## aluminum nitride (AlN), vacancy–Be defect pair (V_N–Be_Al), charge -1, spin 1/2, about Cs symmetry, nucleus: N with 4 Al at 1.87 to 1.92 Å, 3.66 Å from the atom with the most spin, mean of 2 alike
r²SCAN on HSE06 geometries results
remark: the sign means little, as η is near 1
quadrupole coupling eQVzz/h of ¹⁴N: -0.24 MHz

## (111) surface of aluminum, initially bare, with 1.2 chlorine atoms added per square nanometer, recoil ejection of AlCl from the surface, kick along the outward normal to the group fragment of 1 Al and 1 Cl as a whole, which has 6 Al-Al bonds to the surface and whose Al lies 2.18 Å below the highest atom, 0.83 nm² cell at 0 K
r²SCAN results
mean length of its Al-Al bonds to the surface (before the kick): 2.86 Å
Al-Cl bond length within the group (before the kick): 2.18 Å
total Bader charge of the group (before the kick): 0.00 e
Bader charge of the kicked Al (before the kick): 0.83 e
mean Bader charge of the Al bonded to it (before the kick): -0.01 e

## 4H-silicon carbide, Mg–Mg defect pair (Mg_Si–Mg_Si), 4H polytype, charge 0, spin 2, on the hexagonal site of Si and the quasi-cubic site of Si, about C1 symmetry, nucleus: C with 2 Si at 1.81 to 1.82 Å and 2 Mg at 2.06 to 2.09 Å, with the most spin
HSE06 results
remark: a state with opposed spins is lower; the ground state is unsure
principal ¹³C hyperfine value (smallest in size): 3.13 MHz
principal ¹³C hyperfine value (middle in size): -3.28 MHz
principal ¹³C hyperfine value (largest in size): 36.9 MHz
core-polarization part of the isotropic ¹³C hyperfine coupling: -18.5 MHz

## gaseous AsPhCl2, name: dichloro(phenyl)arsine
binary-encounter-Bethe (BEB) theory on G0W0 levels//ωB97X-D3(BJ) results
remark: not checked against measurements
total electron-impact ionization cross section at 10 eV: 0.110 Å²
total electron-impact ionization cross section at 12 eV: 1.19 Å²
total electron-impact ionization cross section at 15 eV: 4.23 Å²
total electron-impact ionization cross section at 20 eV: 9.82 Å²
total electron-impact ionization cross section at 30 eV: 17.6 Å²
total electron-impact ionization cross section at 50 eV: 23.5 Å²

## monoclinic hafnia, Li–La defect pair (Liᵢ–La_Hf), charge +1, spin 1/2, about C1 symmetry, nucleus: La with 7 O at 2.23 to 2.47 Å, part of the defect, 4.44 Å from the atom with the most spin
HSE06 results
net spin on the atom (in its Voronoi cell): 0.012 electrons
net s spin on the atom (in its PAW sphere): 0.002 electrons
net p spin on the atom (in its PAW sphere): 0.008 electrons
net d spin on the atom (in its PAW sphere): 0.001 electrons
net f spin on the atom (in its PAW sphere): 0.001 electrons

## SiHF on Pt(111)
rev-vdW-DF2 results
remark: this method missed its lab check
formation energy (against HF(g), SiH4(g) and H2(g)): -3.11 eV

## ordered Hf₀.₅Zr₀.₅O₂ (Cmmm), Ca at the Zr position
r²SCAN with HSE06 band edges results
remark: a further charge may be stable
highest stable charge: 0.00 e
lowest stable charge: -2 e

## second reaction intermediate (IM2) in the aqueous-phase In–P scission of the InP model cluster In(OH)₂(H₂O)-PH₂ by HF, 1 further explicit water, etchant at 1 mol/L, a path on which the metal first binds the new group; at this point: with the bond whole and a new group other than water on the metal
B3LYP-D4/C-PCM results
In-P distance (bond to the leaving group): 2.771 Å
In-F distance (new bond): 2.097 Å
angle between the new bond and the bond to the leaving group: 93 degrees

## isolated phosphorus adatom supported on monolayer hexagonal BN
rev-vdW-DF2 results
remark: the same calculation in r2SCAN+rVV10 missed its lab check on barriers; the search for paths was incomplete; functionals disagree on its spin
hopping diffusion barrier in the easiest direction: 0.002 eV

## substrate-free ZrO₂ film with a thickness of 6 cation layers, cut parallel to the (001) plane of the polar Pca21 crystal, polar axis c, 1×2 cell, with 2 × (OH⁻ added on the positive face and H⁺ added on the negative face), doped with 1 La for Zr and 1 interstitial H per 53 Å² cell, dopants in the outermost cation layer at the polarization's negative face
one-shot HSE06 on r²SCAN+rVV10 orbitals and geometries results
remark: not checked against measurements
solution energy (taking up hexagonal La2O3 and H2O and giving off monoclinic ZrO2): -1.978 eV per La

## a-In–Ga–Zn–O with cation ratio In:Ga:Zn = 10:1:1, O atom (bonded to 4 In; 3.08 Å from the defect) at interstitial H (charge +1; as a hydroxyl; nearest metals In at 2.4 Å, In at 2.6 Å, In at 2.7 Å, In at 2.8 Å and In at 3.1 Å)
r²SCAN results
remark: such values missed their lab check; a learned potential made the glass; the sign means little, as η is near 1
quadrupole coupling C_Q of ¹⁷O: -2.43 MHz
field-gradient asymmetry η: 0.90

## pristine Au(111), ordered monolayer of the phosphonic acid C11H23O3P (R-PO(OH)2 → RPO3H* + ½ H2, R = undec-10-enyl), 4.58 molecules per nm², 1 per cell
BEEF-vdW on rev-vdW-DF2 geometries results
remark: this kind of calculation missed its lab check; such changes were mostly too negative; without the herringbone reconstruction
change in work function on coating: -0.59 eV

## Si(100)-(2×1) fully covered by NH₂–Si–Si–H dimers, all oriented the same way within the row, etch step (*Si)2(*SiH)Si(NH2) + HF(g) + HF(g) → (*Si)(*SiH)SiF(NH2) + *SiH + HF(g) (HF breaking the Si-Si back bond, with a second HF as the proton's relay), 1.18 nm² cell
HSE06-D3(BJ)//r²SCAN+rVV10 with a ωB97M-V cluster correction results
remark: not checked against measurements; a better way to the gas may need less
desorption energy of the gaseous product: 0.35 eV

## bare wurtzite ZnO(10-10), Al atom (in CH3Al; bonded to C, and to 3 O of the surface) of the adsorbed product of the step AlMe2* → AlMe* + Me* (earlier: AlMe3 monomer dissociates at its bond to Me), coverage 0.75 per nm²
r²SCAN on r²SCAN+rVV10 geometries results
remark: the product may have lower forms
Bader charge of Al (ground state): 2.41 e
Bader charge of Al (with the core hole, counting its charge): 2.72 e
adsorbate's gain of Bader electrons with the core hole (which overstates the charge transfer): 0.35

## the aqueous cleavage of the Zr-N bond of ZrF3-NH2 (a cluster model of the oxidised surface of a nitride of Zr) by HF2⁻, 3 further explicit waters, etchant at 1 mol/L, a path on which the metal first binds the new group
ωB97M-V/SMD//B3LYP-D4 results
remark: this method missed its lab check; includes the metal's uptake of water; the metal may hold too few waters
electronic energy of the product complex relative to the separated reactants: -288.2 kJ/mol

## an S vacancy near the interface of amorphous HfO2 on monolayer MoS2, 1.5 Å into the monolayer MoS2 from interface 2, total charge +1, reaction: H in the S vacancy → the vacancy + H on a nearby anion
r²SCAN+rVV10 + transition-state theory with a kT/h prefactor results
remark: one path at one site in one model; the products have a lower arrangement; not checked against measurements
log10 of the zero-point-corrected reverse rate per second (at 125 °C): -14.8
log10 of the zero-point-corrected reverse rate per second (at 400 °C): -3.3

## a-In–Ga–Zn–O with cation ratio In:Ga:Zn = 1:3:2, Zn atom (bonded to 4 O; 3.68 Å from the defect) at an O vacancy (charge +2; the missing O was bonded to 2 In and 1 Ga; nearest metals In at 2.2 Å, Ga at 2.8 Å, In at 3.0 Å, Zn at 3.2 Å and Ga at 3.3 Å)
r²SCAN results
remark: such values missed their lab check; a learned potential made the glass
quadrupole coupling C_Q of ⁶⁷Zn: 26.4 MHz
field-gradient asymmetry η: 0.69

## zinc-blende Si₀.₅Ge₀.₅, Zn at the Si position, an ordered alloy, net spin 1 μB at charge -1 and 0 μB at charge -2
HISS results
remark: such values missed their lab check
effective phonon energy (charge -1, along the -1/-2 configuration coordinate): 19 meV
relaxation energy (charge -2, from the geometry of charge -1): 0.21 eV
Huang Rhys factor (charge -2, from the geometry of charge -1): 8.6
effective phonon energy (charge -2, along the -1/-2 configuration coordinate): 24 meV
emission width at 0 K (electron capture at charge -1): 0.17 eV

## amorphous Ga-Zn oxide (Ga:Zn = 2:1), O atom (bonded to 1 Ga and 3 Zn at 1.89 to 2.12 Å), defect-free, quenched sample 3
r²SCAN results
remark: such values missed their lab check; a learned potential made the glass
quadrupole coupling C_Q of ¹⁷O: -1.54 MHz
field-gradient asymmetry η: 0.77

## breaking of the Si–O bond in the SiO₂ model compound Si(OSiH₃)₂(OH)-OH by HF combined with HCl under aqueous conditions, 3 further explicit waters, etchant at 1 mol/L, its parts already together, associative path
PBE0-D3(BJ)/SMD//B3LYP-D4 results
remark: this method missed its lab check
Gibbs energy of the reactant complex relative to the separated reactants (25 °C): 15.8 kJ/mol
Gibbs energy of the first transition state relative to the separated reactants (Si-F forms and 3 H transfers, 25 °C): 63.9 kJ/mol
Gibbs energy of the intermediate relative to the separated reactants (adduct, 25 °C): 26.8 kJ/mol
Gibbs energy of the second transition state relative to the separated reactants (Si-O breaks, 25 °C): 38.3 kJ/mol
Gibbs energy of the product complex relative to the separated reactants (25 °C): -5.9 kJ/mol

## reconstructed SiO₂ (α-cristobalite) (101) with NH₂, after adsorbing 0.6 HF per nm², 1.63 nm² cell
r²SCAN+rVV10 results
remark: the surface is metastable, as it has a lower form
mean Bader charge (added F bonded to 1 Si): -0.88 e
mean F-Si bond length (added F bonded to 1 Si): 1.587 Å

## Ge dangling bond back-bonded to two Ge and one O near the GeO₂/Ge(001) interface, 0.9 Å into the Ge from interface 1, total charge 0, reaction: among the atoms of Ge-H + HCl, a step that breaks Ge-H and O-H and forms Ge-Cl and H-H
r²SCAN + harmonic transition-state theory results
remark: one path at one site in one model; a more direct path may be much lower; only H's modes are counted; no tunnelling; not checked against measurements
kinetic isotope effect on the forward rate, hydrogen over deuterium (at 125 °C): 2.3
kinetic isotope effect on the forward rate, hydrogen over deuterium (at 400 °C): 1.7

## hexagonal La2O3 (P-3m1), C on O's site, charge 0, spin 1, on the O site with 6 La at a mean 2.73 Å, about C2h symmetry, nucleus: La with 6 O at 2.34 to 2.76 Å and 1 C at 2.79 Å, 2.79 Å from the atom with the most spin, mean of 4 alike
HSE06 results
remark: the isotropic part lacks core polarization
isotropic ¹³⁹La hyperfine coupling a: 47.3 MHz
axial ¹³⁹La hyperfine coupling b (A∥ = a + 2b): 13.6 MHz

## MoCl₅* + H* → MoCl₄* + HCl* step on the (110) facet of tetragonal-phase MoSi₂ with Mo/Si termination
r²SCAN+rVV10//rev-vdW-DF2 results
remark: this method puts whole depositions too far uphill
reaction energy (each species adsorbed separately): 0.59 eV